Calculated properties

ZrNi₅B₂ (Immm), (100)-oriented surface, thickness t = 5.1 Å | DFT-PBEsol | work function 4.56 eV
Ta₁₀Nb, (001) surface slab, ≈7-Å-thick layer, film plane {510} in the underlying cubic frame | DFT-PBEsol | density of states within about 0.2 eV of the Fermi level 1.005 states/eV per atom